First-principles data

## bare diamond(100), with symmetric dimers (2×1), surface C atom (bonded to 3 C, and to C of the adsorbate; 0.2 Å above the adsorbate-free surface's top heavy atom) beside reacted SiMe3(NMe2) (split into C4H12NSi (on C) and CH3 (on C)), adsorbed at an areal density of 0.99/nm²
r2SCAN on r2SCAN+rVV10 geometries results
remark: other products may be lower
Bader charge on C in the ground state: 0.05 e
Bader charge on core-ionised C, counting the hole's positive charge: -0.89 e

## an O dangling bond (backed by one Al) with Cl in place of the O near the interface of amorphous Al2O3 on monolayer MoS2, 0.3 Å into the amorphous Al2O3 from interface 2
r2SCAN+rVV10 results
remark: one site in one model; includes a wider rearrangement of the stack; not checked against measurements
passivation reaction energy (negative if exothermic) exchanging atoms with Cl2 molecules and O2 molecules (Fermi level at mid-gap of monolayer MoS2): -0.36 eV

## amorphous In2O3 (a-In2O3), In atom (neighbours O at 2.04, 2.09, 2.12 and 2.12 Å; nearest metal In at 3.10 Å; 3.42 Å from the defect) at interstitial H (charge +1; as a hydroxyl; nearest metals In at 2.6 Å, In at 2.6 Å, In at 2.6 Å, In at 2.7 Å and In at 2.8 Å)
LAK ΔSCF on r2SCAN geometries results
remark: not checked against measurements; a learned potential made the glass; without the cell's charged background, about 0.2 eV higher per unit of positive charge
In 3d core-level binding energy shift relative to the In average in the defect-free film: 0.42 eV

## beta-Ga2O3, (In_Ga–Fe_Ga) defect complex, charge +1, spin 2, on the Ga site with 6 O at a mean 2.00 Å and the Ga site with 6 O at a mean 2.00 Å, about C1 symmetry, nucleus: Ga with 4 O at 1.82 to 1.89 Å, 3.39 Å from the atom with the most spin
PBEsol on HSE06 geometries results
remark: the ground state is unsure; the isotropic part lacks core polarization
⁶⁹Ga isotropic hyperfine coupling: 7.55 MHz
b(⁶⁹Ga) (axial hf term, A∥ = a + 2b): 1.16 MHz